When MnPt₅ (Cmmm, No. 65) is calculated with r2SCAN+rVV10, the formation energy per atom is -0.36 eV atom⁻¹.
As measured, Cu2CdSiS4 (orthorhombic, Pmn21) has a density of 4.27 g/cm³ (X-ray density). We ran HSE on Cu₂CdSiS₄ (I-42m, No. 121) and found that its unit cell dimension a is 5.473 Å, its cell parameter along the c axis is 10.38 Å, its ρ is 4.227 g/cm3, its mean NN distance is 2.240 Å and its average nearest-neighbor distance around S (CN = 4) is 2.339 Å.